Simulation summary

1. WC-type RuB, pressurized to 1.5 GPa: HSE06 theoretical band gap 0.00 eV
2. orthorhombic MnCo2B4 (Immm, No. 71), parallel magnetic moments: HSE06 theoretical band gap 0.00 eV
3. trigonal Cd3Hg2ZnSe6 (P3m1, No. 156), constrained to the Cd3Hg2ZnS6 lattice: r²SCAN theoretical band gap 0.50 eV
4. tetragonal Mn7CuO8 (P4/mmm, No. 123): HSE06 (remark: not the ground state) theoretical band gap 0.00 eV